GeCPb6 in Cmm2, no. 35 | HSE06 (remark: doubtful: it includes the strain energy of another functional's geometry) | formation energy 0.47 eV per atom
BiCa4Se2Cl in I4/mmm, no. 139 | B1WC | volume 27.3 Å³ per atom